Computed values

## MnP-type NiSi (Pnma)
r2SCAN+SOC results
remark: not checked against measurements
ρ₀λ product along a (constant mean free path approximation): 10.6 ×10⁻¹⁶ Ω m²
b-axis ρ₀λ figure of merit in the constant-mean-free-path approximation: 13.2 ×10⁻¹⁶ Ω m²
product of bulk resistivity and electron mean free path for current along c, with constant mean free path: 14.6 ×10⁻¹⁶ Ω m²
ρλ averaged over directions at constant λ: 12.6 ×10⁻¹⁶ Ω m²

## Ca2MgPd2 (Immm)
DFT-HSE06 results
remark: not checked against measurements
ρ₀λ product along a (constant mean free path approximation): 12.6 ×10⁻¹⁶ Ω m²
b-axis ρ₀λ figure of merit in the constant-mean-free-path approximation: 14.3 ×10⁻¹⁶ Ω m²
product of bulk resistivity and electron mean free path for current along c, with constant mean free path: 16.5 ×10⁻¹⁶ Ω m²
ρλ averaged over directions at constant λ: 14.3 ×10⁻¹⁶ Ω m²

## Ca2Ni3Ge2 (#51), crystal structure from r²SCAN, cell edges b, c, a in order of increasing length
r2SCAN+SOC results
ρ₀λ product along a (constant mean free path approximation): 18.4 ×10⁻¹⁶ Ω m²
b-axis ρ₀λ figure of merit in the constant-mean-free-path approximation: 12.5 ×10⁻¹⁶ Ω m²
product of bulk resistivity and electron mean free path for current along c, with constant mean free path: 75.3 ×10⁻¹⁶ Ω m²
ρ×λ figure of merit (constant mean free path, from the isotropic average of the conductivity tensor): 20.3 ×10⁻¹⁶ Ω m²

## LiCu2Si (#225), DFT-r2SCAN optimised crystal structure
DFT-r2SCAN results
ρ₀λ figure of merit in the constant-mean-free-path approximation: 9.13 ×10⁻¹⁶ Ω m²

## La7Rh3 (#186), DFT-r2SCAN optimised crystal structure
LAK results
ρ₀λ product along a (constant mean free path approximation): 32.3 ×10⁻¹⁶ Ω m²
product of bulk resistivity and electron mean free path for current along c, with constant mean free path: 23.2 ×10⁻¹⁶ Ω m²
ρ×λ figure of merit (constant mean free path, from the isotropic average of the conductivity tensor): 28.6 ×10⁻¹⁶ Ω m²

## D022 TaNi3
RPBE results
remark: not checked against measurements
ρ₀λ product along a (constant mean free path approximation): 12.9 ×10⁻¹⁶ Ω m²
product of bulk resistivity and electron mean free path for current along c, with constant mean free path: 16.1 ×10⁻¹⁶ Ω m²
ρλ averaged over directions at constant λ: 13.9 ×10⁻¹⁶ Ω m²

## CaCu5-type LaCu5 (P6/mmm), r2SCAN structure
LAK results
ρ₀λ product along a (constant mean free path approximation): 13.8 ×10⁻¹⁶ Ω m²
product of bulk resistivity and electron mean free path for current along c, with constant mean free path: 6.74 ×10⁻¹⁶ Ω m²
ρ×λ figure of merit (constant mean free path, from the isotropic average of the conductivity tensor): 10.2 ×10⁻¹⁶ Ω m²

## CrB-type YSi, at the r2SCAN equilibrium geometry, lattice constants ordered c < a < b
LAK results
ρ₀λ product along a (constant mean free path approximation): 59.2 ×10⁻¹⁶ Ω m²
b-axis ρ₀λ figure of merit in the constant-mean-free-path approximation: 33.7 ×10⁻¹⁶ Ω m²
product of bulk resistivity and electron mean free path for current along c, with constant mean free path: 8.25 ×10⁻¹⁶ Ω m²
ρ×λ figure of merit (constant mean free path, from the isotropic average of the conductivity tensor): 17.9 ×10⁻¹⁶ Ω m²

## Sc2Pt (Pnma), r2SCAN structure, axes b < a < c
DFT-HSE06 results
ρ₀λ product along a (constant mean free path approximation): 38.2 ×10⁻¹⁶ Ω m²
b-axis ρ₀λ figure of merit in the constant-mean-free-path approximation: 19.3 ×10⁻¹⁶ Ω m²
product of bulk resistivity and electron mean free path for current along c, with constant mean free path: 19.3 ×10⁻¹⁶ Ω m²
ρ×λ figure of merit (constant mean free path, from the isotropic average of the conductivity tensor): 23.1 ×10⁻¹⁶ Ω m²

## CsCl-type LuPd (#221)
DFT-HSE06 results
remark: not checked against measurements
ρ₀λ figure of merit in the constant-mean-free-path approximation: 8.39 ×10⁻¹⁶ Ω m²

## ZrRhP (#62), r²SCAN geometry, b < a < c setting
DFT-r2SCAN results
remark: its Fermi surface is small, so slight doping could change this greatly
ρ₀λ product along a (constant mean free path approximation): 175 ×10⁻¹⁶ Ω m²
b-axis ρ₀λ figure of merit in the constant-mean-free-path approximation: 162 ×10⁻¹⁶ Ω m²
product of bulk resistivity and electron mean free path for current along c, with constant mean free path: 151 ×10⁻¹⁶ Ω m²
ρ×λ figure of merit (constant mean free path, from the isotropic average of the conductivity tensor): 162 ×10⁻¹⁶ Ω m²

## NiBi2 (#12), crystal structure from r²SCAN, cell edges b, c, a in order of increasing length
DFT-HSE06 results
ρ×λ figure of merit (constant mean free path, from the isotropic average of the conductivity tensor): 17.1 ×10⁻¹⁶ Ω m²

## CsCl-type MgPd (#221), DFT-r2SCAN optimised crystal structure
DFT-r2SCAN results
remark: the lattice has imaginary phonons at 295 K in one or more functionals
ρ₀λ figure of merit in the constant-mean-free-path approximation: 8.03 ×10⁻¹⁶ Ω m²

## MoSi2-type Ti2Zn (#139), DFT-r2SCAN optimised crystal structure
LAK results
ρ₀λ product along a (constant mean free path approximation): 10.2 ×10⁻¹⁶ Ω m²
product of bulk resistivity and electron mean free path for current along c, with constant mean free path: 15.8 ×10⁻¹⁶ Ω m²
ρ×λ figure of merit (constant mean free path, from the isotropic average of the conductivity tensor): 11.5 ×10⁻¹⁶ Ω m²

## L21 Ni2ZrAl
TASK results
remark: not checked against measurements; the lattice has imaginary phonons at 295 K in one or more functionals
ρ₀λ figure of merit in the constant-mean-free-path approximation: 9.47 ×10⁻¹⁶ Ω m²

## ZrCu2Cd (#225), DFT-r2SCAN optimised crystal structure
DFT-HSE06 results
ρ₀λ figure of merit in the constant-mean-free-path approximation: 17.5 ×10⁻¹⁶ Ω m²

## NiHg4 (#229), DFT-r2SCAN optimised crystal structure
LAK results
ρ₀λ figure of merit in the constant-mean-free-path approximation: 25.1 ×10⁻¹⁶ Ω m²

## Lu5Ir2 (#15), crystal structure from r²SCAN, cell edges b, c, a in order of increasing length
DFT-HSE06 results
ρ×λ figure of merit (constant mean free path, from the isotropic average of the conductivity tensor): 34.4 ×10⁻¹⁶ Ω m²

## Ca2Cu6P5 (I4/mmm), r2SCAN structure
DFT-PBEsol results
ρ₀λ product along a (constant mean free path approximation): 23.9 ×10⁻¹⁶ Ω m²
product of bulk resistivity and electron mean free path for current along c, with constant mean free path: 41.3 ×10⁻¹⁶ Ω m²
ρ×λ figure of merit (constant mean free path, from the isotropic average of the conductivity tensor): 27.8 ×10⁻¹⁶ Ω m²

## hcp Re (#194), DFT-r2SCAN optimised crystal structure
DFT-r2SCAN results
remark: the lattice has imaginary phonons at 295 K in one or more functionals
ρ₀λ product along a (constant mean free path approximation): 7.23 ×10⁻¹⁶ Ω m²
product of bulk resistivity and electron mean free path for current along c, with constant mean free path: 4.53 ×10⁻¹⁶ Ω m²
ρ×λ figure of merit (constant mean free path, from the isotropic average of the conductivity tensor): 6.03 ×10⁻¹⁶ Ω m²

## Sc2Ir5SiB2 (#127), DFT-r2SCAN optimised crystal structure
r2SCAN+SOC results
ρ₀λ product along a (constant mean free path approximation): 76.4 ×10⁻¹⁶ Ω m²
product of bulk resistivity and electron mean free path for current along c, with constant mean free path: 9.87 ×10⁻¹⁶ Ω m²
ρ×λ figure of merit (constant mean free path, from the isotropic average of the conductivity tensor): 23.5 ×10⁻¹⁶ Ω m²

## Nb5Ga4 (#193), DFT-r2SCAN optimised crystal structure
r2SCAN+SOC results
ρ₀λ product along a (constant mean free path approximation): 29.8 ×10⁻¹⁶ Ω m²
product of bulk resistivity and electron mean free path for current along c, with constant mean free path: 23.8 ×10⁻¹⁶ Ω m²
ρ×λ figure of merit (constant mean free path, from the isotropic average of the conductivity tensor): 27.5 ×10⁻¹⁶ Ω m²

## SrAlGe (#187), DFT-r2SCAN optimised crystal structure
r2SCAN+SOC results
remark: the lattice has imaginary phonons at 295 K in one or more functionals
ρ₀λ product along a (constant mean free path approximation): 17.3 ×10⁻¹⁶ Ω m²
product of bulk resistivity and electron mean free path for current along c, with constant mean free path: 26.7 ×10⁻¹⁶ Ω m²
ρ×λ figure of merit (constant mean free path, from the isotropic average of the conductivity tensor): 19.6 ×10⁻¹⁶ Ω m²

## CsCu4S3 (#123), DFT-r2SCAN optimised crystal structure
LAK results
ρ₀λ product along a (constant mean free path approximation): 21.7 ×10⁻¹⁶ Ω m²
product of bulk resistivity and electron mean free path for current along c, with constant mean free path: 231 ×10⁻¹⁶ Ω m²
ρ×λ figure of merit (constant mean free path, from the isotropic average of the conductivity tensor): 31.1 ×10⁻¹⁶ Ω m²